DFT results

compound  symmetry  functional  result
Hg2Rb3Cl7  I4/mmm, No. 139  DFT (r2SCAN)  net moment 0.00 μB/atom
PrLiP  P4/nmm, No. 129  r2SCAN+rVV10  bulk modulus 68 GPa